ZnPaF6 (Fm-3m) | r²SCAN | electrons per atom (filled shells, Zn 3d): 9.9 | band centre from the valence band top (filled shells, Zn 3d): -6.77 eV | electrons per atom (filled shells, Pa 6d): 1.1 | band centre from the valence band top (filled shells, Pa 6d): -7.18 eV | electrons per atom (filled shells, Pa 5f): 1.7 | band centre from the valence band top (filled shells, Pa 5f): -2.43 eV
HfPdAu4 (C2/m, No. 12) | r²SCAN | electrons per atom (filled shells, Hf 5d): 3.0 | band centre from the Fermi level (filled shells, Hf 5d): -3.33 eV | electrons per atom (filled shells, Pd 4d): 9.4 | band centre from the Fermi level (filled shells, Pd 4d): -2.80 eV | electrons per atom (filled shells, Au 5d): 9.6 | band centre from the Fermi level (filled shells, Au 5d): -4.90 eV
AgMn2Cl6 (P-31m) | r²SCAN+U | electrons per atom (filled shells, Ag 4d): 9.7 | band centre from the Fermi level (filled shells, Ag 4d): -2.63 eV | electrons per atom (filled shells, Mn 3d): 5.1 | band centre from the Fermi level (filled shells, Mn 3d): -3.36 eV | electrons per atom (filled shells, Cl 3p): 5.6 | band centre from the Fermi level (filled shells, Cl 3p): -2.71 eV
NiPtCuSn (F-43m, No. 216) | r²SCAN | electrons per atom (filled shells, Sn 5s): 1.4 | band centre from the Fermi level (filled shells, Sn 5s): -8.91 eV | electrons per atom (filled shells, Sn 5p): 3.0 | band centre from the Fermi level (filled shells, Sn 5p): -4.64 eV
Mg4Pd5Au4 (I4/m, No. 87) | r²SCAN | electrons per atom (filled shells, Pd 4d): 9.6 | band centre from the Fermi level (filled shells, Pd 4d): -2.65 eV | electrons per atom (filled shells, Au 5d): 9.8 | band centre from the Fermi level (filled shells, Au 5d): -4.65 eV
PdCuAu (I4mm, No. 107) | r²SCAN | electrons per atom (filled shells, Pd 4d): 9.5 | band centre from the Fermi level (filled shells, Pd 4d): -2.35 eV | electrons per atom (filled shells, Cu 3d): 9.8 | band centre from the Fermi level (filled shells, Cu 3d): -2.25 eV | electrons per atom (filled shells, Au 5d): 9.7 | band centre from the Fermi level (filled shells, Au 5d): -4.36 eV
Ba4MgRh2Cu (P-6m2, No. 187) | r²SCAN+rVV10 | electrons per atom (filled shells, Ba 5p): 6.0 | band centre from the Fermi level (filled shells, Ba 5p): -14.14 eV | electrons per atom (filled shells, Rh 4d): 9.0 | band centre from the Fermi level (filled shells, Rh 4d): -1.83 eV | electrons per atom (filled shells, Cu 3d): 9.8 | band centre from the Fermi level (filled shells, Cu 3d): -2.85 eV
Ta4Nb3Co6 (R-3m) | r²SCAN | electrons per atom (filled shells, Ta 5d): 4.0 | band centre from the Fermi level (filled shells, Ta 5d): -2.39 eV | electrons per atom (filled shells, Nb 4d): 4.4 | band centre from the Fermi level (filled shells, Nb 4d): -2.57 eV | electrons per atom (filled shells, Co 3d): 7.8 | band centre from the Fermi level (filled shells, Co 3d): -2.22 eV
FeSi-type ruthenium monosilicide | r²SCAN | electrons per atom (filled shells, Ru 4d): 7.5 | band centre from the valence band top (filled shells, Ru 4d): -3.23 eV | electrons per atom (filled shells, Si 3p): 2.6 | band centre from the valence band top (filled shells, Si 3p): -4.77 eV
In6SnBi (P4/mmm, No. 123) | r²SCAN | electrons per atom (filled shells, In 5s): 1.4 | band centre from the Fermi level (filled shells, In 5s): -4.41 eV | electrons per atom (filled shells, In 5p): 1.6 | band centre from the Fermi level (filled shells, In 5p): -3.72 eV | electrons per atom (filled shells, Sn 5s): 1.6 | band centre from the Fermi level (filled shells, Sn 5s): -6.53 eV
C12H12AuClF6N3P (P-1) | r²SCAN+rVV10 | electrons per atom (filled shells, F 2p): 5.6 | band centre from the valence band top (filled shells, F 2p): -4.90 eV
K2Pd3PtSe6 (R-3m, No. 166) | r²SCAN+rVV10 | electrons per atom (filled shells, Se 4p): 4.5 | band centre from the valence band top (filled shells, Se 4p): -2.62 eV